rSCAN run on BaHBr2 [Pm] finished: electron band mass = 0.87 m0
r²SCAN+SOC run on ordered Hf0.125Ti0.875N [C2/m, no. 12], substitutional vanadium impurity at the titanium site (site 4 of 4), 1 in 21 finished: density of electronic states g(E) within roughly 0.4 eV on either side of the Fermi level = 0.424 states/eV per atom
DFT (r2SCAN) run on Ga1 N1 Ta3 [Cmcm, no. 63] finished: ΘD (elastic) = 372.4 K
BEEF-vdW run on Fe3CoNi4 [R3m], Cu substituting for Ni (site 3 of 4), 25% Cu finished: density of electronic states g(E) within roughly 0.4 eV on either side of the Fermi level = 1.090 states/eV per atom, spin polarisation near the Fermi level = -35.30 %, net spin magnetisation per cell = 10.61 μ_B, largest single-site spin moment (m_max) = 2.525 μ_B
DFT (PBEsol) run on Al5 Ni1, (110) slab, about 8 Å thick, with Co for the outermost Al finished: mean nearest-neighbour (NN) spacing = 2.308 Å, distance between the outermost atomic planes = 5.573 Å, nearest-neighbor distance between a substituted site and the rest of the film = 2.267 Å
AM05 run on La1 O1 P1 Zn1(1 0 1) slab [P4/nmm, no. 129], 7.3 Å film finished: VBM depth below vacuum = 2.85 eV
DFT (r2SCAN) run on Au1 Fe4 V1 [F-43m, no. 216], substitutional hafnium impurity at the vanadium site, 1 in 4 (remark: doubtful) finished: density of electronic states g(E) within roughly 0.4 eV on either side of the Fermi level = 0.598 states/eV per atom, spin polarisation near the Fermi level = -49.10 %, net spin magnetisation per cell = 31.69 μ_B, largest single-site spin moment (m_max) = 2.666 μ_B
DFT (PBEsol) run on In3 Sc2 Sr1 [P4/mmm, no. 123] finished: lowest zone-center optical phonon frequency (negative if imaginary) = 69.65 cm⁻¹
DFT (r2SCAN) run on Au1 Ti1 Zn2 [Fm-3m, no. 225] finished: a-axis lattice constant = 6.231 Å
DFT (PBEsol) run on Co1 Fe1 Mn1 Pd1 [P4mm, no. 99] finished: longitudinal sound speed in the polycrystalline material = 5.582 km/s, polycrystalline shear wave velocity = 2.862 km/s, ΘD (elastic) = 416.2 K
HISS run on Sr2MnTeO6 [I4/m], (100) surface, 11.2 Å film (remark: not the ground state) finished: net spin moment = 0.40 μB per atom
r²SCAN+SOC run on Ga9 Sc1 Y2 [P4/mmm, no. 123], neutral gallium-site vacancy (site 3 of 4), 48-atom cell finished: density of electronic states g(E) within roughly 0.4 eV on either side of the Fermi level = 0.354 states/eV per atom